Ir₃NiCa₂ [R3̄m, rhombohedral] / r2SCAN / DOS at the Fermi level: 0.56 per eV per atom